compound & space group & system & theory & remark & result & lab value \\
\hline
Zr₈Si₂C₇ & P-3m1 & - & DFT-r2SCAN & - & energy of formation -0.91 eV/atom & - \\
Ta₁₄TlGa₃SnC₁₀(0001) surface & P3m1 & - & DFT-r2SCAN & - & surface energy 0.26 J/m2 & - \\
Ca₅SnTe₆ (calcium tin telluride) & P-3m1 & - & HSE06+D3 & - & net moment 0.00 μB/atom & - \\
WAs₂Te₂ & P3m1 & - & r2SCAN+rVV10 & - & volume 25.9 Å³/atom & - \\
intermetallic Ba₃MgAu₄ & Cmcm & compare: mixture & BEEF-vdW & - & formation energy in BEEF-vdW -0.757 eV per atom; spread of the formation energy over BEEF-vdW's ensemble 0.174 eV per atom; spread of the energy above the mixture of its competing phases 5 meV per atom; share of the ensemble in which it lies below the mixture of its competing phases 0.00 % & - \\
Ni(HCO₂)₂·2H₂O & P2₁/c & - & r2SCAN+U & - & net moment 0.00 μB/atom & - \\
La₂Th₃CN₄(10-110) surface & R-3m & - & DFT-r2SCAN & on (1 0 −1 10), with the saddle 0.27 eV below the gas & barrier to splitting gaseous NH3 in r2SCAN 0.00 eV & - \\
Ac₂BeO₄ (actinium beryllium oxide) & P2₁/c & - & DFT-HSE06 & - & computed band gap 5.61 eV & - \\
Ta₈As₃Se & P4mm & - & r2SCAN+rVV10 & - & energy of formation -0.46 eV/atom & - \\
K₃CuO₂ (potassium copper oxide) & P4₁2₁2 & - & DFT-r2SCAN & - & volume 20.5 Å³/atom & - \\
scheelite-type silver pertechnetate & I4₁/a & - & G0W0@r2SCAN & - & least direct gap by G0W0 from r2SCAN 3.20 eV; excess of the least direct gap over the band gap by G0W0 from r2SCAN 0.18 eV & - \\
Zn5Ni24MnO30 & C2/m & - & r2SCAN+U & - & largest atomic moment 4.18 μB; magnetisation 0.00 T; lead of parallel spins over the best other order -84 meV per magnetic atom & - \\
La₂ScGaO₆ (lanthanum scandium gallium oxide) & P2₁/c & (21-1)-oriented surface & DFT-r2SCAN & - & surface energy 1.27 J/m2 & - \\
Pb₃CdBr₈ (lead cadmium bromide) & P6₃mc & - & HSE06+D3 & - & computed least direct gap 3.92 eV; density 5.54 g/cm³; energy above competing phases 60 meV/atom & - \\
Ca₄AlSi₃ (calcium aluminum silicide) & Imm2 & - & DFT-r2SCAN & - & net moment 0.00 μB/atom & - \\
In₁₄Ge₆SeS₂₈ & P-1 & - & DFT-r2SCAN & - & shear modulus 20 GPa; Young's modulus 51 GPa & - \\
MnRu2Ga3 & P4/mmm & - & DFT-r2SCAN & - & largest atomic moment 3.60 μB; magnetisation 0.00 T; size of the spin polarisation at Fermi level 0.00 %; lead of parallel spins over the best other order -108 meV per magnetic atom & - \\
LuRh₂B₂ (lutetium rhodium boride) & I4/mmm & (116)-oriented surface & DFT-r2SCAN & - & work function 3.88 eV & - \\
Ir₂ReO₆ (iridium rhenium oxide) & P4₂/mnm & - & DFT-r2SCAN & - & density 11.40 g/cm³; energy above competing phases 79 meV/atom; states at Fermi level 0.07 per eV per atom & - \\
LuCoAl & Pnma & - & DFT-PBEsol & - & net moment 0.00 μB/atom & - \\
La₄GaTe₃ (lanthanum gallium telluride) & P2/c & - & r2SCAN+rVV10 & - & bulk modulus 55 GPa & - \\
aluminium oxide hydroxide & P6₃mc & - & r2SCAN+rVV10 & - & density 3.19 g/cm³; energy above competing phases 29 meV/atom; cohesive energy 5.47 eV/atom & AlO(OH) (diaspore, Pnma): density 3.377 g/cm³ (298 K, X-ray cell volume) \\
intermetallic TmLu₃Al₈ & Pmmm & - & DFT-r2SCAN & - & density 6.43 g/cm³; energy above competing phases 41 meV/atom; states at Fermi level 0.32 per eV per atom & - \\
WFe₄₂Si₁₃As₂ & I4mm & - & DFT-r2SCAN & - & volume 11.5 Å³/atom & - \\